{"formula": "gaseous BF(OH)", "case": "name: fluoro(hydroxo)boron", "xc": "PBE0-D3(BJ)//ωB97X-D3(BJ)", "remark": "not checked against measurements", "VIE [eV]": 9.47, "IP_ad [eV]": 7.72, "vertical electron affinity (VEA) [eV]": 0.34, "adiabatic electron affinity Eea [eV]": 0.61, "vertical detachment energy (VDE) of the anion [eV]": 0.98}
{"formula": "Si(100)-(2×1) with coadsorbed NH2 and H (one pair per dimer, all NH2 along one edge of the dimer row)", "case": "band of the symmetric N-H stretch of NH2 bonded to Si (4 modes per cell) at the reacting site before the step N-H* + HfCl4 → N-HfCl3* + HCl, in-plane cell area of 1.2 nm²", "xc": "r2SCAN+rVV10", "remark": "not checked against measurements; this method's intensities are noisy on Si and Ge, and weak ones by twofold or more", "IR intensity per cell from the dynamic dipole normal to the surface [km/mol]": 19}
{"formula": "methyl-terminated amorphous SiO2 with residual OH (2.8 Si-CH3 and 1.4 OH per nm²), a model of SiOCH", "case": "reaction O-H* + MoOF4 → O-MoF4(OH)*, 1.45 nm² periodic slab, gas held at 10 Pa", "xc": "transition-state theory on HSE06-D3(BJ)//r2SCAN+rVV10", "remark": "r2SCAN+rVV10 missed its lab check on sticking probabilities; a higher saddle may lie on the way; an unconfirmed saddle; one patch of a glass that a learned potential made; the slab may have a lower form; with estimated vibrations", "log10(k/s⁻¹) from the adsorbed state at 250 °C": -2.2}
{"formula": "gaseous B(O)Me", "case": "name: methyloxoboron", "xc": "binary-encounter-Bethe (BEB) theory on Hartree-Fock orbitals with an ωB97M-V threshold", "remark": "not checked against measurements", "peak total electron-impact ionisation cross-section [Å²]": 5.67, "E(σ_max) for electron-impact ionization [eV]": 84}